First-principles data

With HSE06 on r2SCAN geometries, we obtain for substitutional Zn on the Al site at the Al-core 90° Shockley partial in AlAs (F4̄3m) (Burgers vector 1/6⟨112⟩, line along ⟨110⟩, glide plane (111), core structure: glide set, with the double-period reconstruction, one defect per 16.1 Å of line) (remark: the same calculation in r2SCAN missed its lab check in Si; includes the potential of a charged line, which depends on the cell) an Eb to the dislocation (Eb > 0 attractive), EF − E_VBM = 0.94 eV of 1.06 eV and an Eb to the dislocation (Eb > 0 attractive), EF − E_VBM = 1.68 eV of -0.09 eV.

With r2SCAN+rVV10, we obtain for scandium and vanadium co-doped HfO₂, monoclinic P21/c polymorph, 6.25% and 6.25% of cation sites respectively (σ = 0, single SQS configuration, Hf₂₈Sc₂V₂O₆₄) a one third of the trace of the static dielectric tensor at fixed strain of 20.8, a lowest principal low-frequency permittivity at constant strain, electronic plus ionic of 15.1, an ε2^S (static, ε1^S ≤ ε2^S ≤ ε3^S, principal values) of 22.6 and a largest principal static relative permittivity ε^S of 24.8.

With RPBE on r2SCAN geometries, we obtain for Sb migration by the vacancy mechanism in Al (Fm-3m) (on Al's site, paired with a vacancy of Al) (remark: not checked against measurements) an Em (3D) of 0.63 eV, a maximum saddle-point energy of the dopant-moving jumps, with the lowest dopant–vacancy pair as zero of 0.34 eV and a binding energy of the solute–vacancy pair (positive values mean binding) of 0.32 eV.

Calculations on an O atom (bonded to 1 In and 2 Ga; to 2 In and 2 Ga without the defect; 3.24 Å from the defect) at interstitial H (charge +1; as a hydroxyl; nearest metals Ga at 2.3 Å, In at 2.8 Å, Ga at 3.0 Å, Zn at 3.1 Å and Ga at 3.2 Å) in amorphous In-Ga-Zn oxide (In:Ga:Zn = 1:4:1) with LAK on r2SCAN geometries (remark: such values missed their lab check; a learned potential made the glass; includes a lasting rearrangement of the glass) yield a C_Q(¹⁷O) of 4.47 MHz.

Calculations on C on O's site next to F on O's site in alpha-quartz SiO2 (P3221) (net spin 0 μB at charge +3 and 1 μB at charge +2) with HSE06 (remark: one charge is never the lowest (negative U); the pair isn't bound at some charges; an unsure charge correction) yield a mass-weighted lattice relaxation ΔQ between the +3 and +2 charge states of 1.96 amu^½ Å and a largest atom displacement on changing charge state, +3/+2 of 0.17 Å.

Calculations on an O atom (neighbours Zn at 2.03 Å (which has 4 O), In at 2.15 Å (5 O), In at 2.21 Å (5 O), In at 2.28 Å (6 O); 2.7 Å from the defect) at an O vacancy (charge 0; the missing O was bonded to 1 In and 3 Zn; nearest metals Zn at 1.7 Å, Zn at 1.8 Å, Zn at 2.1 Å, In at 2.2 Å and Zn at 2.9 Å) in non-crystalline In-Zn oxide of metal composition In:Zn = 1:5 (broadening of 1 eV, energy axis shifted so the ZnO peak matches experiment) with r2SCAN with half a core hole (remark: such values missed their lab check; a learned potential made the glass; it may ionize in a larger cell) yield a leading-edge position of the O K-edge XAS at σ_abs = 0.25 Mb of 530.89 eV, an O K-edge XAS intensity-weighted average energy (IWAE, 528–548 eV) of 538.09 eV, an O K-edge XAS peak position (1st of 3 peaks) of 532.5 eV, an O K-edge NEXAFS peak energy (2nd peak out of 3) of 537.7 eV and an O K-edge absorption peak energy (3rd of 3 peaks) of 541.9 eV.

With PBEsol on HSE06 geometries, we obtain for N on O's site next to Nb on Hf's site in monoclinic HfO2 (P21/c) (charge -1, spin 1/2, on the O site with 4 Hf at a mean 2.20 Å, about C1 symmetry, nucleus: Hf with 6 O at 2.06 to 2.25 Å and 1 N at 2.12 Å, 3.34 Å from the atom with the most spin, mean of 2 alike) (remark: hardly checked against measurements for such a metal; the isotropic part lacks core polarization) an isotropic component of the ¹⁷⁷Hf hyperfine tensor of 19.4 MHz and a ¹⁷⁷Hf anisotropic hyperfine parameter b (A∥ = a + 2b) of -0.51 MHz.

With r2SCAN+rVV10 on rev-vdW-DF2 geometries, we obtain for an ordered monolayer of the phosphonic acid C12H27O3P (R-PO(OH)2 → RPO3H* + ½ H2, R = dodecyl) on bare Ru(101̄0) surface (coverage 4.36 molecules nm⁻², 1 per surface cell) (remark: this kind of calculation missed its lab check; such changes were mostly too negative) a work function shift relative to the uncoated surface of -1.47 eV.

With DD-RSH-CAM, we obtain for Pb_Zn in zinc-blende ZnS a shortest Pb–S separation, defect charge +2 of 2.48 Å, a distance of the Pb atom from the lattice site, charge +2 of 0.05 Å, a shortest Pb–S separation, defect charge +1 of 2.59 Å, a distance of the Pb atom from the lattice site, charge +1 of 0.04 Å, a shortest Pb–S separation, defect charge 0 of 2.68 Å and a distance of the Pb atom from the lattice site, charge 0 of 0.23 Å.

Calculations on an O atom (bonded to 1 In, 1 Ga and 1 Zn; 2.57 Å from the defect) at an O vacancy (charge 0; the missing O was bonded to 1 In, 1 Ga and 1 Zn; nearest metals In at 1.8 Å, Ga at 2.5 Å, Zn at 2.6 Å, Zn at 2.7 Å and In at 3.3 Å) in amorphous In-Ga-Zn-O (In:Ga:Zn = 3:2:1) with HSE06 on r2SCAN geometries (remark: such values missed their lab check; a learned potential made the glass; it may ionize in a larger cell) yield a C_Q(¹⁷O) of 5.32 MHz.

With r2SCAN+rVV10, we obtain for the etch step (*Ge)GeH3 + H2O(g) → *GeH + GeH3(OH)(g) (H2O breaking the last Ge-Ge back bond) on slab of Ge(111) whose top-layer atoms are each capped with one H (1.25 nm² supercell) (remark: its k-points omit Γ, so the gap may be too wide) an E_LUMO − E_vac of the slab (after the step, any gaseous product desorbed) of -3.20 eV.

With rev-vdW-DF2//r2SCAN+rVV10, we obtain for the reaction F(g) → F(surface) on F adsorbed on clean Au(111), coverage 10.3 nm⁻² (surface unit cell of 0.87 nm²) (remark: r2SCAN+rVV10 missed its lab check; a rebuilt layer, which a real surface needn't reach) a mean reaction energy between zero coverage and this coverage of -2.78 eV.

Calculations on outward Si diffusion at Al₃Ta(110) (Al-terminated) (areal density 1.4 Si nm⁻², outward hop from the lowest-energy site between 2.15 and 5 Å deep to the lowest-energy on-surface site) with rev-vdW-DF2 (remark: not checked against measurements; metastable, as a structure with a displaced host atom lies over 1 eV lower; the saddle leads to a state with a displaced host atom; not the effective barrier, as the route passes a lower minimum that would trap the atom) yield an ETS − EIS without zero-point energy of 0.35 eV.

With HSE06, we obtain for a nearest-neighbor Hᵢ–N_As pair in zinc-blende GaAs (charge 0, spin 1/2, about C3v symmetry, nucleus: As with 4 Ga at 2.45 Å, 6.08 Å from the atom with the most spin, mean of 3 alike) (remark: the isotropic part lacks core polarization; in a test radical the isotropic part was over 25% off the all-electron value) an isotropic part of the ⁷⁵As hyperfine interaction of 54.5 MHz and an axial component T of the As-75 hyperfine tensor (A∥ = a_iso + 2T) of 6.07 MHz.

With r2SCAN, we obtain for a nearest-neighbor N_O–In_Sn pair in α-SnO (P4/nmm) (charge 0, Cs symmetry, local vibrational mode: the 2nd highest of 2) (remark: its lab check passed, but had no case like this) an isotopic shift in harmonic frequency on replacing the defect's ¹⁴N with ¹⁵N of -12.7 cm⁻¹.

Calculations on the deprotonation of aqueous [In(C₃H₄N₂)₂(H₂O)₄]³⁺ to give [In(C₃H₄N₂)₂(OH)(H₂O)₃]²⁺ and H⁺ (ligand, in any protonation state: imidazole) with LC-ωPBE-D3(BJ)/SMD//B3LYP-D4 with no outer waters and a literature proton hydration energy (remark: the same calculation in ωB97M-V/SMD missed its lab check; the method's mean absolute error on like measurements is 4.1 log units) yield a pK_a at 25 °C of 1.7.

Calculations on the tetragonal polymorph of Hf₀.₅Zr₀.₅O₂ (P42/nmc) with 3.12% of its cation sites taken by Mg and 6.25% by Ta (σ = 0, single SQS configuration, Zr₁₅Hf₁₄Ta₂MgO₆₄) with r2SCAN+rVV10 (remark: the tetragonal cell is distorted, and is tetragonal only on average; the atoms moved further after the cell was relaxed, which leaves some stress) yield a mass density of 8.246 g/cm3 and an effective polar phonon frequency of 207 cm⁻¹.

Calculations on a surface N atom (bonded to H and 3 Ti, and to Hf of the adsorbate; donating an H bond to F; level with the adsorbate-free surface's top heavy atom; one of 3 alike) beside intact adsorbed HfF4 on NH-terminated TiN(111) (1 ML of NH on the sites of the next N layer) (at a coverage of 1.08/nm²) with RPBE ΔSCF on r2SCAN+rVV10 geometries (remark: its lab check passed, but had no case like this; an idealized termination) yield a N 1s core-level binding energy relative to EF (calibrated against one experimental peak) of 396.70 eV and a N 1s core-level shift with respect to the substrate line of -0.52 eV.

Calculations on a Ga vacancy near the interface of amorphous SiO2 on amorphous InGaZnO4 (2.6 Å into the amorphous InGaZnO4 from interface 1) with HSE06 (remark: one site in one model; the defect moves or rebonds away from this site; includes a wider rearrangement of the stack; this method missed its lab check) yield a (+2/-1) charge transition level above the VBM of amorphous InGaZnO₄ of 1.15 eV.

Calculations on the reaction Co(iPr-amd)2* + O* → Co(CH3CH(CH2)NC(CH3)NCH(CH3)CH3)(iPr-amd)* + OH* on Co(0001) (iPr-amd: N,N'-diisopropylacetamidinate) with harmonic transition-state theory on r2SCAN+rVV10//rev-vdW-DF2 (remark: the same calculation in rev-vdW-DF2 missed its lab check on barriers; its magnetic state may differ from rev-vdW-DF2's) yield a log10 of the site-normalized forward rate constant in s⁻¹ at unit coverages, 200 °C of 4.4, a log10 of the site-normalized forward rate constant in s⁻¹ at unit coverages, 300 °C of 5.9, a log10 of the site-normalized forward rate constant in s⁻¹ at unit coverages, 400 °C of 6.9 and a base-10 logarithm of the per-site reverse rate constant in s⁻¹ at 300 °C and unit coverages of 2.7.

With HISS, we obtain for Co on Si's site in 3C-SiC (F-43m) (net spin 3 μB at charge 0 and 4 μB at charge -1, in a metastable form at charge 0) (remark: the spin is unsure; this method missed its lab check) a charge-state transition level (0/−1) referenced to the VBM of 1.08 eV and a charge-state transition level (0/−1) under the CBM of 1.67 eV.

Calculations on interstitial Mo inside the layer in free-standing monolayer MoSi2N4 with r2SCAN+rVV10 yield a favoured charge state q for EF in the middle of the gap of 0.00 e.

With HSE06, we obtain for Ca_Al in zinc-blende AlSb (remark: not checked against measurements) a highest thermodynamically stable charge state of 0.00 e and a lowest thermodynamically stable charge state of -1 e.

Calculations on the transition state for H diffusion into Cu(100) (15.4 atoms of H per nm² adsorbed (9 per cell), weakest-bound atom between its most favourable site at most 2.15 Å below the surface and its most favourable site 2.15–4.3 Å below, the others remaining on the surface) with rev-vdW-DF2 (remark: the saddle leads to a state with another adatom moved) yield a magnitude of the largest host-atom displacement from all H in the simulation cell of 0.26 Å and a substrate deformation energy per supercell caused by all its H atoms of 0.63 eV.

Calculations on an adsorbed Pt 5-mer on clean rutile-type TiO₂(110) (most stable of the structures adsorbed flat) with r2SCAN+rVV10 (remark: depends on the slab's thickness) yield a minimum Pt–Pt distance within the cluster of 2.45 Å, a shortest bond length to surface O of 1.95 Å, a Q_Bader of the cluster of 0.33 e, a total Hirshfeld spin moment of the cluster of 0.0 μ_B and a metal–support adhesion energy of the whole cluster, with the free cluster held in its adsorbed shape (positive if bound) of 5.92 eV.

Calculations on an O atom (bonded to 1 Ga and 3 Zn; 3.01 Å from the defect) at an O vacancy holding one H (charge +1; as H on metal; the missing O was bonded to 4 Zn; nearest metals Zn at 1.8 Å, Zn at 2.1 Å, Zn at 2.7 Å, Zn at 2.8 Å and Ga at 3.5 Å) in amorphous In-Ga-Zn-O (In:Ga:Zn = 1:3:6) with r2SCAN (remark: such values missed their lab check; a learned potential made the glass) yield a C_Q(¹⁷O) of 4.14 MHz and a ηQ of 0.33.

With LDA, we obtain for tetragonal P42/nmc ZrO₂ with In substituting 6.25% of the cation sites and charge-compensating vacancies on 1.56% of the O sites (0% biaxial strain relative to the polar phase's (111) plane, lowest-energy orientation for this phase, one Zr₃₀In₂O₆₃ SQS cell) (remark: the same calculation in r2SCAN+rVV10 missed its lab check) a ΔE relative to the polar Pca2_1 film of -1.0 meV per formula unit.

With r2SCAN+rVV10, we obtain for the reaction Si-CH3 + HBr → Si-Br + CH4 of one molecule with one Si-CH3 bond in porous low-k organosilicate glass (SiCOH) with two methyl groups per three Si atoms (simulated as Si₂₇C₁₈O₄₅H₅₄) (one bond picked for low TS energy, initial length 1.84 Å, attacked Si coordination: 3 O + 1 C, leaving C coordination: 3 H + 1 Si (111°, 111°, 112° to the bond), values at the TS) (remark: the glass is a bond-switching model) a net atomic charge on the attacked Si (Bader) of 3.16 e, a Bader charge of the leaving carbon of -0.31 e, a q_Bader(Br of the molecule) of -0.70 e and a transferred-H Bader charge of 0.00 e.

With RPBE on r2SCAN geometries, we obtain for K interstitial in a-Ru₈₀P₂₀ (initially placed in the largest voids and relaxed, averaged over sites) (remark: not checked against measurements; a learned potential made the glass) a solution energy referenced to bulk K of 3.83 eV.

Calculations on a nearest-neighbor Hf_La–F_O pair in hexagonal La₂O₃ (P3̄m1) (charge -1, spin 1/2, on the O site with 6 La at a mean 2.73 Å, about C1 symmetry, nucleus: La with 6 O at 2.35 to 2.91 Å and 1 F at 2.76 Å, with the most spin) with r2SCAN on HSE06 geometries (remark: the cell is far too small for this state) yield a spin-up minus spin-down electron count in the atom's Voronoi cell of 0.123 electrons.

With ωB97X-D3(BJ), we obtain for gaseous MnCp(CO)(PF3)⁺ (quartet, cation of: carbonyl(cyclopentadienyl)(trifluorophosphine)manganese) (remark: a ground state's spin is unsure) a q_Hirshfeld(Mn) of 0.22 e, a net Hirshfeld charge on the C₅H₅ ligand of 0.32 e, a CO ligand charge (Hirshfeld) of 0.18 e, a q_Hirshfeld(PF3) of 0.28 e, a Hirshfeld spin on Mn of 2.88 and a Hirshfeld spin population on the Cp ligand of 0.04.

Calculations on Ti interstitial in a-W₂C (initially placed in the largest voids and relaxed, averaged over sites) with RPBE on r2SCAN geometries (remark: the same calculation in r2SCAN missed its lab check; a learned potential made the glass; the glass settled further at some sites; other atoms move most in some hops; an estimate, as the glass settled further at some sites; some hops end in hardly any well; single hops understate the barrier to diffusion) yield an E_sol(TS) of the lowest-barrier hop, ref. bulk Ti of 2.39 eV.